First-principles data

formula, space group, case, functional, volume [Å³ per atom]
Hg4TeSe3, P-43m, +1% biaxial strain in the (001) plane, DFT-PBEsol, 30.5
Sr2YVO6, Fm-3m, -, CHGNet 0.3.0 (machine-learned potential), 13.9